Calculated properties

| compound | system | theory | distance from the Er atom to its nearest neighbour, P (charge 0) [Å] | displacement of the Er atom from the lattice site (charge 0) [Å] |
|---|---|---|---|---|
| InP | Er substitutional on In | r2SCAN+rVV10 | 2.64 | 0.13 |